DFT results

compound	symmetry	system	functional	remark	result
the reaction Ru(CH2CHCHCH2)* → Ru* + CH2CHCHCH2* on Ru(0001)	-	-	rev-vdW-DF2	this method puts whole depositions too far uphill	ΔEr (each adsorbed species calculated separately) -0.19 eV
InGaZnO4 (indium gallium zinc oxide)	No. 10	nitrogen–vacancy defect pair (N_O–V_O), no cation disorder, O site with first shell of 2 Ga + 2 Zn at mean distance 1.99 Å and O site with first shell of 2 Ga + 2 Zn at mean distance 1.99 Å, net spin moment 1 μB in charge state +2 and 0 μB in charge state +1, charge state +2 being a metastable configuration	DD-r2SCAN	the pair isn't bound at some charges; such values missed their lab check	luminescence band width at 0 K for capture of an electron by the defect with charge +2 0.50 eV
amorphous In-Zn oxide (In:Zn = 5:1)	-	O atom (bonded to 4 In; to 3 In without the defect; 2.70 Å from the defect) at an O vacancy (charge +2; the missing O was bonded to 4 In; nearest metals In at 2.1 Å, In at 2.2 Å, In at 2.4 Å, In at 2.8 Å and In at 3.6 Å)	HSE06 on r2SCAN geometries	such values missed their lab check; a learned potential made the glass	¹⁷O quadrupolar coupling constant C_Q 4.21 MHz
gas-phase reaction Te(NEt2)2 → Te(NHEt)(NEt2) + C2H4	-	-	transition-state theory on CCSD(T)//PBE0-D3(BJ)	not checked against measurements	log10(k∞/s⁻¹) at 200 °C -15.6; log10(k∞/s⁻¹) at 300 °C -10.5; log10(k∞/s⁻¹) at 400 °C -7.0
the reaction CH3C(CH3)NCCH* → CH3C(CH2)NCCH* + H* on Co/Si-terminated CoSi(100)	-	-	r2SCAN+rVV10//rev-vdW-DF2	not checked against measurements; the slab's lower magnetic state isn't used	ΔEr (each adsorbed species calculated separately) -0.10 eV
*IrF6 → *IrF5 + *F on Ir(111) predosed with fluorine to 9.7 atoms nm⁻²	-	supercell area of 1.03 nm²	harmonic transition-state theory on r2SCAN+rVV10//rev-vdW-DF2	the same calculation in rev-vdW-DF2 missed its lab check on clean surfaces' barriers; may be too fast, as any rise to the separated fragments isn't counted	log10 of the forward rate constant in s⁻¹ at 200 °C 6.4; log10 of the forward rate constant in s⁻¹ at 300 °C 7.6; log10 of the forward rate constant in s⁻¹ at 400 °C 8.3; log10 of the reactive sticking probability at 300 °C, assuming no blocking by the layer 0.0
Hf(OiPr)4 adsorbed on α-cristobalite SiO2(101) with 4.9 single silanols per nm²	-	coverage 0.61 per nm², intact	r2SCAN+rVV10	at best metastable, as a reacted form is lower in r2SCAN+rVV10	surface deformation energy 0.24 eV; adsorbate deformation energy 0.46 eV; interaction energy of the deformed adsorbate and surface -2.37 eV; change in nonlocal dispersion energy on adsorption -0.78 eV
tetragonal-phase MoSi2(110) / TiN(111) (Ti-terminated) coincidence interface containing interstitial C	-	areal solute density 1/0.71 nm⁻², commensurate 4:9 surface cells, θ = 0.1°, ε(TiN) = 0.9%, 0.6%	PBEsol	not checked against measurements; an idealized interface, with no sites tried inside the TiN	E_seg at the most stable site, relative to a bulk MoSi2 interstitial site (negative = bound) -3.51 eV
hcp ruthenium(0001) / FeB-structured HfSi(010)	-	stacking from bottom to top, 12:2 coincidence cell, strain ≤ 1.7%, close-packed rows rotated by 1° from one crystal to the next	PBEsol + SOC + Landauer transport	the same calculation in r2SCAN missed its lab check on sharp joins of pure metals; an idealized interface; may not be converged; sensitive to the cell, as the crystal has few channels	area-normalized resistance 7.72 fΩ m²; mean reflection coefficient for electrons arriving from the bottom Ru layer 94.5 %; ⟨R⟩ from the top HfSi side 48.5 %; Landauer conductance divided by cross-sectional area 0.09263 ×10¹⁵ S/m²
AlMe3 adsorbed on W(110), with half a layer of O in threefold hollows (2×1)	-	coverage 0.88 per nm², reacted: split into AlC2H6 (on O) and CH3 (on W), 1 Al-C bond opened	r2SCAN+rVV10	not checked against measurements; counts from the monomer, though the vapour can be largely dimers; other products may be lower	reactive adsorption energy from the gas (negative if exothermic) -2.45 eV
4H-SiC	-	nitrogen interstitial, 4H polytype, charge 0, Cs symmetry, local vibrational mode: the 4th highest of 4, in a phonon gap	r²SCAN	its lab check passed, but had no case like this	Δω_harm (¹⁴N → ¹⁵N at the defect N) -3.8 cm-1
bare, unpassivated (-111) surface of the monoclinic polymorph of HfO2	-	C atom (bonded to 2 H, C and Al, and to Hf of the surface) of intact adsorbed AlEt3, surface coverage 0.76 nm⁻²	PBEsol ΔSCF on r2SCAN+rVV10 geometries	its lab check passed, but had no case like this	C 1s binding energy (referenced to the vacuum level of the adsorbate-free surface, calibrated to one measured line) 288.87 eV
amorphous GaZnO_x (Ga/Zn = 1/2)	-	O atom (neighbours Ga at 1.82 Å (which has 3 O), Zn at 1.92 Å (4 O), Zn at 2.04 Å (5 O); 2.93 Å from the defect) at an O vacancy (charge +1; the missing O was bonded to 2 Ga and 2 Zn; nearest metals Zn at 1.7 Å, Ga at 1.8 Å, Ga at 2.2 Å, Zn at 2.9 Å and Ga at 3.6 Å)	LAK on r2SCAN geometries	a learned potential made the glass; this form is never the stable one in HSE06	s-like net spin within the atom's PAW radius 0.005 electrons; p contribution to the atom's net spin in its projector augmented-wave (PAW) sphere 0.070 electrons
perovskite SrTiO3 with 3 Ba for Sr in 4 formula units	-	lowest arrangement found, stress-free, space group Pm, pseudocubic axes a ≤ b ≤ c	LDA	not checked against measurements; a lower form of the perovskite cell exists	cell length a 3.918 Å; length of lattice vector b 3.928 Å; length of lattice vector c 3.928 Å; V/Z 60.45 Å^3; mean octahedron–anion–octahedron bond angle 174.9 °; maximum lattice angle deviation from 90° 0.1 °
bare (0001) face of beta-Si3N4	-	Cl atom (bonded to B, and to Si of the surface; one of 3 alike) of intact adsorbed BCl3, surface coverage 0.67 nm⁻²	HSE06 ΔSCF on r2SCAN+rVV10 geometries	its lab check passed, but had no case like this; the surface is metastable, as it has a lower form; at best metastable, as a reacted form is lower	Cl 2p3/2 binding energy (referenced to the vacuum level of the adsorbate-free surface, calibrated to one measured line) 206.72 eV
Bi cluster with 2 atoms on H-covered Si(111), at one H per top Si atom	-	minimum-energy configuration found, non-reacted with the surface	PBEsol	the same calculation in r2SCAN+rVV10 missed its lab check; rests on an intact structure that is metastable against reacting with the surface	energy per atom to break the cluster up completely into isolated adatoms on the surface 1.45 eV; reaction energy for cluster(N) → cluster(N−1) + isolated adatom, all adsorbed 2.91 eV
bare MgO(100) slab	-	etch step Br2(g) → Br (on 1 Mg) + Br (on 1 O) (Br2 breaking its Br-Br bond), cell area 1.41 nm²	HSE06-D3(BJ)//r2SCAN+rVV10	not checked against measurements; the product is barely a minimum	E(product) − E(separated reactants) -0.02 eV
3-atom Rh cluster on the bare α-MoO3(010) surface	-	minimum-energy configuration found, non-reacted with the surface	rev-vdW-DF2	the same calculation in r2SCAN+rVV10 missed its lab check	energy per atom to break the cluster up completely into isolated adatoms on the surface 0.36 eV; energy per atom relative to the bulk metal 1.99 eV; binding energy per atom relative to free atoms (positive = bound) 4.12 eV
antimony-doped SnO2 (space group P42/mnm) with 6.25% of the tin substituted (1.7×10²¹ dopant atoms/cm³)	-	periodic neutral impurities, r2SCAN lattice of the undoped host, spin-orbit coupling neglected	r²SCAN	the same calculation in HSE06 missed its lab check	Burstein–Moss shift ΔEBM (undoped host, rigid bands, same electron concentration) 1.818 eV; optical effective mass of the undoped host in the rigid-band approximation at the same electron concentration 0.454 mₑ; unscreened plasma frequency ħω_p (rigid-band model of the undoped host, same electron density) 2.29 eV
alpha-Ge	-	vanadium on a lattice site, charge state -1, 2 unpaired electrons, free-carrier scattering neglected, defect concentration 1 × 10²⁰ cm⁻³	HSE06 (partly with r2SCAN force constants) + T-matrix and Boltzmann transport	the same calculation in r2SCAN missed its lab check on dopants that give free carriers; leaves out scattering by the defect's spin or reorientation; from a small supercell, whose images affect the defect strongly	relative decrease in lattice thermal conductivity κL at 300 K 39 %; increase in thermal resistivity at 300 K 9.8 m K/kW
Al-rich APB on (1 1 1) with R = 1/2[1 -1 1] in CsCl-type ScAl	-	-	PBEsol	not checked against measurements	APB formation energy per unit area, elemental Al as the reservoir 0.464 J/m2
m-HfO2(001) on a-SiO2	-	Hf atom (bonded to 6 O at 1.95 to 2.27 Å; 2.3 Å from the defect's centre; 1.4 Å into the monoclinic HfO2 from the interface) at an O vacancy (charge +2; 1.5 Å into the monoclinic HfO2 from the interface) in a stack	HSE06 ΔSCF	atoms' shifts narrowly missed their lab check; one small model of the interface; the frozen core made Hf's shifts 21% too large in test molecules	change in the same atom's Hf 4f binding energy on introducing the defect 0.91 eV
gas-phase oxidative addition RhCp(CO) + SiH4 → RhH(SiH3)Cp(CO)	-	-	collision theory for hard spheres 5 Å across	not checked against measurements; no saddle was found, and the real rate may be far lower; may be far slower at low pressure	log10 of the upper-bound bimolecular rate constant in cm³/(molecule·s) at 100 °C (high-pressure limit) -9.4; log10 of the upper-bound bimolecular rate constant in cm³/(molecule·s) at 200 °C (high-pressure limit) -9.3; log10 of the upper-bound bimolecular rate constant in cm³/(molecule·s) at 300 °C (high-pressure limit) -9.3; log10 of the upper-bound bimolecular rate constant in cm³/(molecule·s) at 400 °C (high-pressure limit) -9.2
CaNiN (calcium nickel nitride)	No. 131	r2SCAN-optimized geometry	LAK	-	areal ballistic conductance for transport normal to the (001) plane 0.0640 ×10¹⁵ S/m²; areal ballistic conductance for transport normal to the (100) plane 0.606 ×10¹⁵ S/m²; areal ballistic conductance for transport normal to the (110) plane 0.741 ×10¹⁵ S/m²; areal ballistic conductance for transport normal to the (101) plane 0.544 ×10¹⁵ S/m²; areal ballistic conductance for transport normal to the (111) plane 0.699 ×10¹⁵ S/m²
yttrium-doped zinc blende Zn0.67Mg0.33O, 4.17% of cation sites, with vacancy compensation on 2.08% of cation sites	-	zero stress, one Zn29Mg16Y2O48 special quasirandom structure (SQS)	r2SCAN+rVV10	not checked against measurements	relative energy (wurtzite phase = 0) 43.9 meV per formula unit
Cu(100) with 3.9 Br per nm² on its terrace	-	etch step *CuBr + *Br → CuBr2(g) (the Cu is an adatom, and takes Br from the terrace), 1.01 nm² cell	rev-vdW-DF2//r2SCAN+rVV10	not checked against measurements	reaction energy to the adsorbed products, before desorption -0.13 eV
V_O near the interfaces of a HfO2/SiO2 bilayer on Si(110)	-	1.9 Å into the amorphous SiO2 from interface 1, the upper (110) face of Si against SiO2, total charge 0, reaction: Si-Si + H2 → Si-H + H-Si	r²SCAN	one path at one site in one model; not checked against measurements	initial-state energy relative to the isolated neutral site and gas-phase H2 0.41 eV; energy of the transition state with respect to the neutral site plus free H2 2.13 eV; final-state energy relative to the isolated neutral site and gas-phase H2 -0.10 eV
substrate-free ZrO2 film with a thickness of 8 cation layers, cut parallel to the (011) plane of the polar Pca21 crystal	-	polar axis: c, biaxial strain: -1.5%, adsorbates: none, face labels: by as-cut polarization	r2SCAN+rVV10	not checked against measurements; the film left that phase as it relaxed, and what it became depends on the search	interlayer spacing between cation layers 7 and 8 (numbered from the positively polarized surface) 1.185 Å
F-decorated Mo(110)–bcc Ta(110) coincidence interface	-	areal solute density 1/0.63 nm⁻², commensurate 9:8 surface cells, θ = 19.5°, ε(Ta) = 1.1%, 1.1%	r²SCAN	not checked against measurements; an idealized interface, with no sites tried inside the Ta; an atom of the conductor has entered the other material; a lower, rearranged form isn't counted	impurity segregation energy from substitutional solution in bulk molybdenum, energetically most favourable site (negative if bound) -2.12 eV
amorphous InGaO_x (In/Ga = 1/2)	-	O atom (bonded to 2 In and 2 Ga at 1.86 to 2.20 Å), pristine, quenched model 1	LAK on r2SCAN geometries	such values missed their lab check; a learned potential made the glass	¹⁷O quadrupolar coupling constant C_Q -2.58 MHz
cleavage of the SiH2-Si backbond by OH⁻ in water on an edge of the H-capped Si10 cage model of Si(100)	-	3 added explicit waters, c(etchant) = 1 mol/L, along the associative path	ωB97M-V/C-PCM//B3LYP-D4	this method missed its lab check; the change with temperature is unreliable	log10 of the per-bond transition state theory rate in s⁻¹ at 80 °C in 1 M etchant 4.5
a-HfO2/a-Al2O3 stack	-	O atom (bonded to 3 Hf at 2.04 to 2.21 Å; 5.0 Å from the defect's centre; 4.3 Å into the amorphous HfO2 from the interface) at an O vacancy (charge +1; spin moment 1 μB; 1.7 Å into the amorphous HfO2 from the interface) in a stack	r2SCAN ΔSCF on HSE06 geometries	atoms' shifts narrowly missed their lab check; one small model of the interface; the mean of any spin-split line; includes a wider rearrangement of the stack; the carrier is trapped on other atoms nearby	O 1s binding energy shift relative to the average inside the defect-free amorphous HfO2 0.55 eV